## TiTaCSi (space group #160)
PBEsol results
average DOS within approximately ±0.2 eV of the Fermi level: 0.570 states/eV per atom
average band velocity magnitude at EF: 4.513 10⁵ m/s